DFT results

Within LDA+U, the point defect V_Se⁰ (site 1 of 4) in CdZn4Se4Te (Cm) (supercell size: 30 atoms) is found to have a M_tot per cell of 0.085 μB and a maximum site-projected spin moment of 0.017 μB. Within MS-B86bl, the point defect H_i⁰ in BeZnTe2 (P-4m2) (supercell size: 32 atoms) is found to have a M_tot per cell of 1 μB and a maximum site-projected spin moment of 0.288 μB. Within DFT (PBEsol), the point defect V_Ba⁰ in BaHfS3 (R-3c) (supercell size: 30 atoms) (remark: doubtful) is found to have a M_tot per cell of 0.362 μB and a maximum site-projected spin moment of 0.034 μB. The point defect Br_Se in a sheet of NiSe2 (with 3.12% bromine) was studied in DFT (PBEsol) (remark: doubtful), where its M_tot per cell equals 0.500 μB and its maximum site-projected spin moment equals 0.087 μB. Zn substituting for B in AgBC4N4 (P-43m) (1 in 4) was studied in DFT (r2SCAN), where its M_tot per cell equals 1 μB and its maximum site-projected spin moment equals 0.152 μB. The point defect Cu_i⁰ in In2Al4P5Sb (P3m1) (supercell size: 36 atoms) was studied in TPSS (remark: doubtful: the moment doesn't fit the electron count, so bands are partly filled on this k-mesh), where its M_tot per cell equals 0.556 μB and its maximum site-projected spin moment equals 0.042 μB. The point defect Te_I in Na4OI2 (I4/mmm) (1 of 10 replaced) was studied in rMS-RPBEl, where its M_tot per cell equals 1 μB and its maximum site-projected spin moment equals 0.150 μB. Within mTASK, the point defect V_O⁰ (site 2 of 3) in HfTi3O8 (Immm) (supercell size: 36 atoms) is found to have a M_tot per cell of 2 μB and a maximum site-projected spin moment of 0.293 μB.